Calculated properties

transition-state theory on rev-vdW-DF2//r2SCAN+rVV10 predicts that the reaction H2(g) + F* → H* + HF(g) (exchange with a surface group; the two bonds swap partners) at a surface Ge atom on F-terminated Ge(111) (surface cell area 1.25 nm²) (remark: not checked against measurements) has a log10(rate/s⁻¹) per free site from the gas at 1 Torr, 300 °C of -9.1, a log10(rate/s⁻¹) per free site from the gas at 1 Torr, 400 °C of -7.2 and a log10(rate/s⁻¹) per free site from the gas at 1 Torr, 500 °C of -5.7.
transition-state theory on r2SCAN+rVV10 predicts that the reaction Ge2H6(g) + H* → GeH3* + GeH4(g) (exchange with a surface group; the molecule's Ge atom gives one of its own H atoms to the leaving group, and takes the surface's) at a surface Ge atom next to Ge on hydrogen-terminated Si(001)-2×1 surface (surface cell area 2.36 nm²) (remark: not checked against measurements) has a log10(rate/s⁻¹) per free site from the gas at 1 Torr, 400 °C of -6.6, a log10(rate/s⁻¹) per free site from the gas at 1 Torr, 600 °C of -4.2, a log10(rate/s⁻¹) per free site from the gas at 1 Torr, 800 °C of -2.7, a log10(rate/s⁻¹) per free site from the gas at 1 Torr, 1000 °C of -1.7, a log10 k_ads→TS (k in s⁻¹) at 400 °C of 2.2 and a log10 k_ads→TS (k in s⁻¹) at 600 °C of 4.8.
transition-state theory on ωB97M-V//r2SCAN+rVV10 with a CCSD(T) cluster correction gives the reaction O-H* + Si2H6 → O-SiH3* + SiH4 (first ligand exchange) on amorphous SiO2 with 4.1 OH groups per square nanometer (surface cell area 1.45 nm²) (remark: r2SCAN+rVV10 missed its lab check on barriers; one patch of a glass that a learned potential made) a log10(rate/s⁻¹) per free site from the gas at 1 Torr, 100 °C of -18.9, a log10(rate/s⁻¹) per free site from the gas at 1 Torr, 200 °C of -14.6, a log10(rate/s⁻¹) per free site from the gas at 1 Torr, 300 °C of -11.8, a log10(rate/s⁻¹) per free site from the gas at 1 Torr, 400 °C of -9.8, a log10 k_ads→TS (k in s⁻¹) at 100 °C of -15.3 and a log10 k_ads→TS (k in s⁻¹) at 200 °C of -9.6.
transition-state theory on HSE06-D3(BJ)//r2SCAN+rVV10 with a ωB97M-V cluster correction gives the etch step (*Si)2(*SiCl)CCl + HCl(g) → (*Si)(*SiCl)CHCl + *SiCl (HCl breaking the C-Si back bond; C in place of the reacting Si atom) on Si(100)-(2×1), with one Cl on each dimer atom (1.18 nm² cell) (remark: r2SCAN+rVV10 missed its lab check on barriers; a higher saddle may lie on the way) a log10(r/s⁻¹) for barrier crossing per vacant site from the gas at 1 Torr and 25 °C of -30.8, a log10(r/s⁻¹) for barrier crossing per vacant site from the gas at 1 Torr and 250 °C of -16.4, a log10(r/s⁻¹) for barrier crossing per vacant site from the gas at 1 Torr and 600 °C of -8.6, a log10 of the elementary-step rate constant in s⁻¹ from the adsorbed state at T = 25 °C of -24.6 and a log10 of the elementary-step rate constant in s⁻¹ from the adsorbed state at T = 250 °C of -9.4.
transition-state theory on HSE06-D3(BJ)//r2SCAN+rVV10 predicts that the reaction H(g) + CH3* → CH2* + H2(g) (abstraction by a radical) at a surface C atom on otherwise H-terminated 4H-SiC(000-1) (neighbouring C capped by H, 0.98 nm² simulation cell) (remark: r2SCAN+rVV10 missed its lab check on barriers) has a log10(rate/s⁻¹) per free site from the gas at 1 Torr, 1100 °C of 4.9, a log10(rate/s⁻¹) per free site from the gas at 1 Torr, 1350 °C of 5.0 and a log10(rate/s⁻¹) per free site from the gas at 1 Torr, 1600 °C of 5.1.
transition-state theory on rev-vdW-DF2//r2SCAN+rVV10 predicts that the etch step (*N)2(*NH)SiF + NH3(g) → (*N)2SiF(NH2)···*NH2 (NH3 adding across the Si-N back bond (to *NH)) on (0001) surface of β-Si3N4 terminated by NH2 (6.0 nm⁻²) and NH (6.0 nm⁻²) (1.50 nm² supercell) (remark: r2SCAN+rVV10 missed its lab check on barriers; a higher saddle may lie on the way) has a log10(r/s⁻¹) for barrier crossing per vacant site from the gas at 1 Torr and 25 °C of -28.8, a log10(r/s⁻¹) for barrier crossing per vacant site from the gas at 1 Torr and 250 °C of -15.6, a log10(r/s⁻¹) for barrier crossing per vacant site from the gas at 1 Torr and 600 °C of -8.4, a log10 of the elementary-step rate constant in s⁻¹ from the adsorbed state at T = 25 °C of -24.3, a log10 of the elementary-step rate constant in s⁻¹ from the adsorbed state at T = 250 °C of -9.4 and a log10 of the elementary-step rate constant in s⁻¹ from the adsorbed state at T = 600 °C of -1.4.
transition-state theory on r2SCAN+rVV10 gives the etch step CF4(g) → CF3 (on 1 Cu) + F (on 2 Cu) (CF4 breaking its C-F bond) on adsorbate-free Cu(100) (surface unit cell of 1.01 nm²) (remark: not checked against measurements) a log10(rate/s⁻¹) per free site, from the gas at 1 Torr and 25 °C of -20.7, a log10(rate/s⁻¹) per free site, from the gas at 1 Torr and 250 °C of -10.0, a log10(rate/s⁻¹) per free site, from the gas at 1 Torr and 600 °C of -4.1, a log10 k_ads→TS (s⁻¹) at 25 °C, adsorbed state as reactant of -13.9 and a log10 k_ads→TS (s⁻¹) at 250 °C, adsorbed state as reactant of -2.2.
transition-state theory on HSE06-D3(BJ)//r2SCAN+rVV10 gives the ligand transfer F* + SiHCl(CH3)2 → Cl* + SiHF(CH3)2, which hands Cl to a top Zr atom (originally bonded to 5 F and 3 O) on fluorinated monoclinic ZrO2(-111), with 18.0 F per nm² (1.33 nm² cell) (remark: r2SCAN+rVV10 missed its lab check on barriers; a lower path may exist; the starting site has a lower form; the surface is metastable, as it has a lower form) a log10(rate/s⁻¹) per free site, from the gas at 1 Torr and 150 °C of -10.8, a log10(rate/s⁻¹) per free site, from the gas at 1 Torr and 250 °C of -8.6, a log10(rate/s⁻¹) per free site, from the gas at 1 Torr and 350 °C of -7.2, a log10 k_ads→TS (s⁻¹) at 150 °C, adsorbed state as reactant of -7.0, a log10 k_ads→TS (s⁻¹) at 250 °C, adsorbed state as reactant of -3.3 and a log10 k_ads→TS (s⁻¹) at 350 °C, adsorbed state as reactant of -0.8.
transition-state theory on HSE06-D3(BJ)//r2SCAN+rVV10 gives the reaction SiH2Cl2(g) → SiHCl2* + H* (dissociative adsorption) at the two atoms of one dimer (bare Ge and bare Ge) on clean Si0.75Ge0.25(001)-2×1, strained to the lattice of Si (−1.0%) (2.36 nm² cell) (remark: r2SCAN+rVV10 missed its lab check on barriers; one random arrangement of the alloy) a log10(rate/s⁻¹) per free site from the gas at 1 Torr, 400 °C of 0.7, a log10(rate/s⁻¹) per free site from the gas at 1 Torr, 600 °C of 1.0, a log10(rate/s⁻¹) per free site from the gas at 1 Torr, 800 °C of 1.2, a log10(rate/s⁻¹) per free site from the gas at 1 Torr, 1000 °C of 1.3, a log10 k_ads→TS (k in s⁻¹) at 400 °C of 7.3 and a log10 k_ads→TS (k in s⁻¹) at 600 °C of 8.3.
transition-state theory on r2SCAN+rVV10 gives the reaction Mo(CO)6 → Mo(CO)5* + CO (neutral ligand's displacement) on hydroxylated monoclinic HfO2(-111), with 2.3 terminal OH and 2.3 bridging OH per nm² (1.31 nm² cell) (remark: not checked against measurements; the barrier may be largely the molecule's release from another site) a log10(rate/s⁻¹) per free site from the gas at 1 Torr, 100 °C of -3.6, a log10(rate/s⁻¹) per free site from the gas at 1 Torr, 200 °C of -2.8, a log10(rate/s⁻¹) per free site from the gas at 1 Torr, 300 °C of -2.2 and a log10(rate/s⁻¹) per free site from the gas at 1 Torr, 400 °C of -1.8.
transition-state theory on HSE06-D3(BJ)//r2SCAN+rVV10 predicts that the reaction O-ZnEt* + H2O → O-Zn(OH)* + C2H6 (co-reactant's ligand exchange; following O-H* + ZnEt2 → O-ZnEt* + C2H6; the grafted Zn is bonded to one O and two OH of the surface) on hydroxylated β-Ga2O3(010), with 5.8 terminal OH and 5.8 bridging OH per nm² (1.37 nm² cell) (remark: r2SCAN+rVV10 missed its lab check on barriers; the barrier may be largely the molecule's release from another site) has a log10(rate/s⁻¹) per free site from the gas at 1 Torr, 100 °C of 3.6, a log10(rate/s⁻¹) per free site from the gas at 1 Torr, 200 °C of 3.1, a log10(rate/s⁻¹) per free site from the gas at 1 Torr, 300 °C of 2.8, a log10(rate/s⁻¹) per free site from the gas at 1 Torr, 400 °C of 2.6, a log10 k_ads→TS (k in s⁻¹) at 100 °C of 5.9 and a log10 k_ads→TS (k in s⁻¹) at 200 °C of 7.3.